rhombohedral Sc4Ir3 [R-3] by r²SCAN → modulus of rigidity (G) 72.7 GPa, Young's modulus E 189 GPa